DFT results

With r²SCAN, we obtain for an ordered substitutional alloy with Sn occupying 1/16 of the Ge sites in Ge (germanium) [Fd3̄m] (electrically neutral F4̄3m cell of Ge₁₅Sn, shear loading along [112̄] on (111), fully relaxed apart from the imposed shear) a strain normal to the plane (at 21% shear strain) of 0.4 %, a strain normal to the plane (at 24.5% shear strain) of 0.4 %, a strain normal to the plane (at 28% shear strain) of 0.2 %, a strain normal to the plane (at 31.5% shear strain) of 0.2 %, a strain normal to the plane (at 35% shear strain) of -0.2 % and a strain normal to the plane (at 38.5% shear strain) of -0.4 %.

With r²SCAN, we obtain for IrSi (iridium monosilicide) [Pnma] (MnP-type phase, lattice parameters b < a < c, shear deformation in the (001)[010] system with relaxation of the other stresses) a strain normal to the plane (at 1.4% shear strain) of 0.0 %, a strain normal to the plane (at 3.5% shear strain) of 0.1 %, a strain normal to the plane (at 7% shear strain) of 0.6 %, a strain normal to the plane (at 10.5% shear strain) of 1.4 %, a strain normal to the plane (at 12.2% shear strain) of 2.4 % and a strain normal to the plane (at 13% shear strain) of 3.2 %.

With r²SCAN, we obtain for CoSi₂ (cobalt disilicide) [Fm3̄m] (fluorite phase, (111)[112̄] shear deformation with the remaining strain components free to relax) a strain normal to the plane (at 1.4% shear strain) of 0.0 %, a strain normal to the plane (at 3.5% shear strain) of -0.1 %, a strain normal to the plane (at 7% shear strain) of -0.2 %, a strain normal to the plane (at 10.5% shear strain) of -0.5 %, a strain normal to the plane (at 14% shear strain) of -0.8 % and a strain normal to the plane (at 17.5% shear strain) of -1.1 %.

Calculations on an ordered substitutional alloy with Si occupying 1/8 of the As sites in GaAs (gallium monoarsenide) [F4̄3m] (electrically neutral F4̄3m cell of Ga₈As₇Si, shear loading along [112̄] on (111), fully relaxed apart from the imposed shear) with r²SCAN yield a strain normal to the plane (at 21% shear strain) of -0.3 %, a strain normal to the plane (at 24.5% shear strain) of -0.4 %, a strain normal to the plane (at 28% shear strain) of -0.6 %, a strain normal to the plane (at 31.5% shear strain) of -0.7 %, a strain normal to the plane (at 35% shear strain) of -0.9 % and a strain normal to the plane (at 38.5% shear strain) of -1.1 %.

Calculations on MgF₂ (magnesium difluoride) [P4₂/mnm] (rutile-type lattice, shear plane (001), shear direction [010], with relaxation of all other stresses) with r²SCAN yield a strain normal to the plane (at 21% shear strain) of -0.8 %, a strain normal to the plane (at 24.5% shear strain) of -1.1 %, a strain normal to the plane (at 28% shear strain) of -1.4 %, a strain normal to the plane (at 31.5% shear strain) of -1.9 %, a strain normal to the plane (at 33.2% shear strain) of -2.4 % and a strain normal to the plane (at 35% shear strain) of -3.1 %.

With r²SCAN, we obtain for Ag [Fm-3m] (in shear on (111) along [-1-12], other stresses relaxed) (remark: past the first instability in r2SCAN) a strain normal to the plane (at 14% shear strain) of 2.0 %, a strain normal to the plane (at 17.5% shear strain) of 3.2 %, a strain normal to the plane (at 21% shear strain) of 4.5 %, a strain normal to the plane (at 24.5% shear strain) of 6.0 %, a strain normal to the plane (at 28% shear strain) of 7.3 % and a strain normal to the plane (at 31.5% shear strain) of 8.7 %.

With r²SCAN, we obtain for CdTe (cadmium(II) telluride) [F4̄3m] (biaxial tension, ε_xx = ε_yy, σ_zz = 0, z ⊥ (111)) a strain normal to the plane (at 12% biaxial strain) of -7.9 % and a strain normal to the plane (at 14% biaxial strain) of -8.8 %.

Calculations on Be (beryllium) [P6₃/mmc] (shear plane (0001), shear direction [11̄00], remaining stresses zero) with r²SCAN yield a strain normal to the plane (at 1.4% shear strain) of 0.0 %, a strain normal to the plane (at 3.5% shear strain) of 0.1 %, a strain normal to the plane (at 7% shear strain) of 0.4 %, a strain normal to the plane (at 10.5% shear strain) of 0.9 %, a strain normal to the plane (at 12.2% shear strain) of 1.2 % and a strain normal to the plane (at 14% shear strain) of 1.4 %.